MoNb9O25 in C2 by r²SCAN+U -> bulk/shear modulus ratio 2.40, P-wave velocity VP 7.39 km s⁻¹, transverse elastic wave velocity vt 3.83 km s⁻¹, Debye sound velocity vD 4.28 km s⁻¹, θD 532 K, κ_min 1.5 W m⁻¹ K⁻¹
CuCsS6 in P-1 by r²SCAN+rVV10 -> NN S–S separation 2.04 Å, first-neighbor distance r(Cu–S) 2.28 Å, first-neighbor distance r(Cs–S) 3.54 Å
AlPd4Sc5 in P4/mmm by DFT (r2SCAN) -> per-atom electron population of the occupied Sc(3d) states 1.8, occupied Sc 3d band centre relative to EF -2.29 eV, per-atom electron population of the occupied Pd(4d) states 9.3, occupied Pd 4d band centre relative to EF -3.68 eV, per-atom electron population of the occupied Al(3p) states 2.5, occupied Al 3p band centre relative to EF -2.43 eV
Ga3Ca3Si2 in Cmcm by DFT (r2SCAN) -> imaginary dielectric function ε2 (interband only) at 3 eV 15, imaginary dielectric function ε2 (interband only) at 5 eV 7.0
SrAu10Ge2 in Fmmm by hybrid DFT (HSE06) -> calculated E_gap 0.00 eV
Pt3Pd2Sb2 in C2/m by hybrid DFT (HSE06) -> calculated band-gap energy (incl. SOC) 0.00 eV
GdLaO2Te in I4mm by DFT (r2SCAN) -> size of the Gd NMR quadrupolar coupling CQ 550 MHz, highest nuclear quadrupole resonance frequency of gadolinium 275 MHz, O-site Vzz -1.14 ×10²¹ V/m², electric field gradient asymmetry η at the oxygen nucleus 0.03, size of the O NMR quadrupolar coupling CQ 0.703 MHz, highest nuclear quadrupole resonance frequency of oxygen 0.211 MHz
Ni2CeF8 in C2/m by r²SCAN+U -> volume per atom 10.5 Å^3/atom
NbGaPbO5 in C2/c by DFT (r2SCAN) -> first-neighbor distance r(Ga–O) 1.84 Å, first-neighbor distance r(Nb–O) 1.96 Å, first-neighbor distance r(Pb–O) 2.47 Å
CuPaGe in P-6m2 by DFT (r2SCAN) -> per-atom electron population of the occupied Ge(4s) states 1.2, occupied Ge 4s band centre relative to EF -9.12 eV, per-atom electron population of the occupied Ge(4p) states 2.9, occupied Ge 4p band centre relative to EF -2.99 eV
Zn2Pt3La2 in Cmcm by DFT (r2SCAN) -> second-order elastic constant C11 148 GPa, second-order elastic constant C12 79.0 GPa, second-order elastic constant C13 98.2 GPa, second-order elastic constant C22 158 GPa, second-order elastic constant C23 77.0 GPa, second-order elastic constant C33 129 GPa
V2NaO4 in C2/c by r²SCAN+U -> local magnetic moment on V 1.17 μ_B